Simulation summary

| Compound | Symmetry | Method | Result |
|---|---|---|---|
| TaCl₄F | I4̄ | r2SCAN+rVV10 | gap slope with pressure -46.5 meV/GPa; theoretical gap slope with log volume 0.51 eV; theoretical least direct gap slope with log volume 0.50 eV; hydrostatic bulk modulus 11.1 GPa |
| C16H14N2O4S | P-1 | hybrid DFT (HSE06) | theoretical least direct gap 3.16 eV; theoretical band gap with spin-orbit coupling 3.16 eV |